First-principles data

tetragonal Ni5SiSe2 [I4/mmm], 2D form, 2 monolayers by HSEsol → E_vac − EF 4.94 eV
tetragonal TiNiSi2 [P4/nmm] by r2SCAN+rVV10 → V/N 13.1 Å³/atom
La2PtPd5 [Pbam] by BEEF-vdW → density of states within about 0.4 eV of the Fermi energy 0.298 states/eV per atom
orthorhombic Ge2TiSiO8 [Pmmm] by SCAN+rVV10 → effective mass of electrons 0.93 m0
orthorhombic Cs2LiPO4 [Cmc21], platinum substituting for lithium, 1-in-4 replacement by HISS → computed E_LUMO − E_HOMO 3.284 eV, total spin magnetic moment of the cell 1 μ_B, largest atomic spin magnetic moment 0.649 μ_B
Mg3Zn4S7 [Cm], neutral Zn vacancy (site 2 of 4), 42-atom cell by DFT (PBEsol) (remark: doubtful: the moment doesn't fit the electron count, so bands are partly filled on this k-mesh) → computed largest energy gap near the Fermi level 2.393 eV, computed E_LUMO − E_HOMO 0.000 eV
MgAg3, (0001)-cut slab, approximately 7 Å thick, with Cd on the outermost Ag sites by hybrid DFT (HSE06) → density of states within about 0.2 eV of the Fermi energy 0.371 states/eV per atom
TiAlN [I-4m2], (100) surface, 8.3 Å film by HSEsol → E_vac − EF 3.36 eV